Simulation summary

r2SCAN on r2SCAN+rVV10 geometries predicts that an unsupported 6-cation-layer (001) slab cleaved from ferroelectric o-HfO₂ (Pca21) (P along [001], 1×2 supercell, 2 each of OH⁻ on the (+) polar surface and H⁺ on the (−) polar surface, Hf-site doping with 1 Ca plus 1 O vacancy per 52 Å² supercell, Ca in cation layer 1 counted from the (−) surface) (remark: not checked against measurements) has a solution energy (taking up rock-salt CaO and giving off monoclinic HfO2) of -0.952 eV per Ca.

DFT-PBEsol gives randomly placed P atoms on Si sites in Si₂W [I4/mmm, tetragonal] (defect-to-lattice-site ratio 3.2:100, corresponding to 5% of the silicon positions) a shortest distance from P to the nearest P of 2.70 Å, a shortest distance from P to the nearest W of 2.53 Å, a shortest distance from P to the nearest Si of 2.59 Å, a shortest distance from W to the nearest W of 3.13 Å, a shortest distance from W to the nearest Si of 2.56 Å and a shortest distance from Si to the nearest Si of 2.56 Å.

r2SCAN+rVV10 predicts that the reaction Hf(NMe2)4 → C8H23HfN4* + H* (by C-H scission; Hf(NMe2)4 = tetrakis(dimethylamido)hafnium) at a full inhibitor layer of hexafluoroacetylacetone (enol) (bound by Hhfac → C5HO2F6* + ½ H2; 2.0 per nm²) on W (110), bare (supercell area of 1.48 nm²) (remark: the inhibitors move aside, over an unknown barrier) has a Bader charge of the reacting W atom at the transition state of 0.17 e, a Bader charge of the reacting C atom at the transition state of 0.55 e and a Bader charge of the reacting H atom at the transition state of -0.25 e.

ωB97M-V/SMD//B3LYP-D4 with no outer waters gives the monoanion [NbO(C₃H₂O₄)(OH)₂(H₂O)]⁻ in water solution (distorted octahedral, singlet, ligand bound by 2 carboxyl O; ligand, in any protonation state: malonate) an intrinsic atomic orbital charge on Nb of 1.81 e, an intrinsic atomic orbital charge on the malonate ligand of -1.35 e, an intrinsic atomic orbital charge on the water ligand of 0.11 e, a mean intrinsic atomic orbital charge per hydroxide ligand of -0.44 e, an intrinsic atomic orbital charge on the oxo ligand of -0.69 e and an intrinsic atomic orbital charge on the most positive H of 0.430 e.

ωB97M-V/C-PCM//B3LYP-D4 predicts that the Ge-Ge bond-breaking step in germanium etching by aqueous F⁻ (cluster model GeH₂(OH)-GeH₃) (microsolvated by 3 extra waters, 1 mol/L etchant, associative route) (remark: this method missed its lab check; no saddle was found, so a constrained structure stands in for it) has a Gibbs energy of the first transition state relative to the separated reactants (Ge-F forms, 25 °C) of 91.4 kJ/mol.

ωB97X-D3(BJ) gives the gas-phase oxidative addition Rh(CH2CHCH2)(CO) + H2O → RhH(CH2CHCH2)(OH)(CO) a Hirshfeld charge on the Rh in the product of 0.39 e.

RPBE//PBE0-D3(BJ) gives the gas-phase reaction Si(CH3)3(OC(CH3)(CHC(CH3)(O))) → Hacac + Si(CH2)(CH3)2 (Hacac: acetylacetone (enol)) (remark: the same calculation in ωB97M-V missed its lab check on main-group barriers) an activation enthalpy at 298 K (one step) of 269.6 kJ/mol.

r2SCAN+rVV10 predicts that adsorbed TMA on the clean In₀.₅Ga₀.₅As (110) facet (molecular adsorption, coverage 0.69 nm⁻²) (remark: this method missed its lab check; the alloy is an ordered stand-in) has an adsorption energy (against half a free Al2Me6 molecule) of -0.72 eV.

r2SCAN+rVV10 predicts that a C atom (in C4H9S; bonded to 3 H and C) of reacted BuSH (split into C4H9S (on Co) and H (on Co)) on bare Co(0001) (coverage 1.19 per nm²) (remark: other products may be lower) has a shortest bond length C-H of 1.09 Å, a longest bond length C-H of 1.10 Å, a bond length C-C of 1.52 Å and a height above the adsorbate-free surface's top heavy atom of 3.7 Å.

LAK on r2SCAN geometries gives an O atom (bonded to 2 Ga and 1 Zn at 1.83 to 1.99 Å) (the lower in coupling of 2 such) in amorphous gallium-zinc oxide (2:1 Ga:Zn) (defect-free, melt-quenched sample 1) (remark: such values missed their lab check; a learned potential made the glass; the sign means little, as η is near 1) a quadrupole coupling C_Q of ¹⁷O of -4.60 MHz.

DFT-PBEsol gives C at the asymmetric 33.6° grain boundary (-2 -13 5)/(-3 -3 2) (Σ33) in bcc Mo (lowest arrangement found, 5.73 solute atoms per nm²) (remark: not checked against measurements; a lower structure may exist) a segregation energy from its most stable site in bulk Mo (negative if bound) (mean per solute atom) of -2.24 eV.

RPBE//r2SCAN+rVV10 gives silicon (111), monolayer hydrogen-terminated (one H per top Si atom), after 0.9 H per nm² are replaced by iodine (cell area 1.15 nm²) (remark: r2SCAN+rVV10 missed its lab check on level shifts) a shift of the vacuum level from the unmodified surface (against the potential deep in the slab) of 0.16 eV.

r2SCAN+rVV10//rev-vdW-DF2 gives the reaction Al(acac)(CH3)2* → Al(CH3)2* + acac* on Ru(0001) (acac: acetylacetonate) (remark: the same calculation in rev-vdW-DF2 missed its lab check; a pose with a barely broken bond is lower; only an estimate, as no saddle converged; further bonds break past the saddle) an activation barrier from the adsorbed reactant of 1.20 eV.

HSE06 on r2SCAN geometries predicts that a Ga atom (neighbours O at 1.81, 1.85, 1.85 and 1.94 Å; H at 2.18 Å; nearest metal Ga at 2.73 Å; 2.18 Å from the defect) at interstitial H (charge 0; as H on metal; nearest metals Ga at 2.2 Å, Ga at 2.9 Å, In at 3.1 Å, Ga at 3.3 Å and Ga at 3.3 Å) in amorphous indium-gallium oxide (1:5 In:Ga) (remark: a learned potential made the glass; the structure isn't a minimum in HSE06; this method's Ga and In couplings were 30 to 70% too small in two measured radicals; the isotropic part lacks core polarization; this form is never the stable one in HSE06) has an isotropic ⁶⁹Ga hyperfine coupling of -123 MHz, a principal ⁶⁹Ga hyperfine value (smallest in size) of -107 MHz, a principal ⁶⁹Ga hyperfine value (middle in size) of -129 MHz and a principal ⁶⁹Ga hyperfine value (largest in size) of -133 MHz.

HSE06-D3//r2SCAN+rVV10 gives ZnEt2 adsorbed on chlorinated rutile TiO2(110), with 2.6 terminal Cl and 2.6 bridging Cl per nm² (coverage 0.87 per nm², reacted: split into Zn (on Cl and O) and C4H10 (unbound), 2 Zn-C bonds opened and 1 C-C bond formed) (remark: not checked against measurements; electrons probably enter the slab's conduction band, so it's sensitive to the cell and method; depends on the slab's thickness; other products may be lower) a reactive adsorption energy from the gas (negative if exothermic) of -2.73 eV.

ωB97X-D3(BJ) predicts that gaseous LaO⁻ (singlet, anion of: lanthanum monoxide) (remark: the ion may have a lower form) has a Hirshfeld charge on the La atom of -0.34 e and a Hirshfeld charge on the O atom of -0.66 e.

DFT-r2SCAN gives an O atom (bonded to 3 In and 1 Zn at 1.98 to 2.23 Å) in a-InGaZnO₄ at a low density of 5.24 g/cm³ (defect-free, melt-quenched sample 1) (remark: such values missed their lab check; a learned potential made the glass) a quadrupole coupling C_Q of ¹⁷O of -2.34 MHz and a field-gradient asymmetry η of 0.61.

r2SCAN+rVV10 predicts that benzotriazole adsorbed on bare α-MoO3(010) (molecular adsorption, coverage 0.77 nm⁻²) (remark: the gap nearly closes, so it's sensitive to the cell and method) has a shortest nonbonded distance from adsorbate H to surface O of 2.47 Å.

r2SCAN+rVV10 predicts that wurtzite GaN with Zn on 25% of the cation sites and Nb on 12.5% of the cation sites (stress-free, one quasi-random Ga30Zn12Nb6N48 cell, lowest unconstrained path found for polarization reversal in 48 formula units) (remark: not checked against measurements) has a switching barrier of 86.8 meV per formula unit.

HSE06-D3(BJ) on r2SCAN+rVV10 geometries gives a parallel bilayer of SnS2 on GaSe in AbbA CaB stacking (sites lettered from the bottom, anions in capitals, strained to a common lattice) (remark: not checked against measurements; sensitive to the layer spacing, which this method didn't relax) an energy relative to AbbA BcA stacking of 6.15 meV per unit cell.

DFT-r2SCAN gives an O atom (of a hydroxyl; neighbours Zn at 2.04 Å (which has 4 O), In at 2.15 Å (6 O), In at 2.18 Å (6 O); H at 1.023 Å; 1.02 Å from the defect) at interstitial H (charge -1; as a hydroxyl; nearest metals In at 2.4 Å, Zn at 2.6 Å, In at 2.8 Å, In at 2.8 Å and In at 3.1 Å) in amorphous In-Ga-Zn-O (In:Ga:Zn = 4:1:1) (remark: such values missed their lab check; a learned potential made the glass; metals trap two of the electrons, and in HSE06 such forms are almost never as stable as charge +1; includes a lasting rearrangement of the glass) a quadrupole coupling C_Q of ¹⁷O of -3.66 MHz and a field-gradient asymmetry η of 0.49.

DFT-HSE06 gives Se incorporated on the O sublattice in corundum (Al₂O₃) (spin state with total moment 0 μB for defect charge +4 and 1 μB for defect charge +3) (remark: it has rearranged away from the named sites; one charge is never the lowest (negative U); an unsure charge correction) a mass-weighted displacement ΔQ between the charge states (+4/+3) of 3.16 amu^½ Å and a largest displacement of an atom between the charge states (+4/+3) of 0.30 Å.

DFT-r2SCAN gives N incorporated on the O sublattice in α-quartz O₂Si (in the q = -1 charge state) a Bader charge of Si (one atom 3.5 Å from the defect's centre) of 3.23 e.

PW6B95-D3(BJ)//ωB97X-D3(BJ) predicts that the product complex for the gas-phase abstraction reaction IrF₆ + CH₃ → IrF₅ + CH₃F (triplet multiplicity) (remark: not checked against measurements; strong spin-orbit coupling is left out) has an enthalpy at 298 K relative to the separated reactants of -256.3 kJ/mol.